First-principles data

According to SCAN, CaIrSn2 (Cmcm) has a N(E) within ~0.2 eV of E_F of 0.351 states/eV per atom.

At the DFT (PBEsol) level, cubic Ag4 F3 H1 (Pm-3m, #221) shows an atomic volume of 14 Å3/atom.

At the SevenNet-l3i5 (machine-learned potential) level, NbCoSi (R-3m) shows a lowest zone-centre optic mode frequency (negative when imaginary) of 122.2 cm-1.

At the DFT (r2SCAN) level, orthorhombic Ba3 Ge2 Si2 (Immm, #71) shows a cell length a of 4.192 Å, a lattice constant b of 5.092 Å, a cell parameter along the c axis of 19.25 Å, a crystallographic density D_x of 4.958 g cm⁻³ and a mean NN distance of 2.884 Å.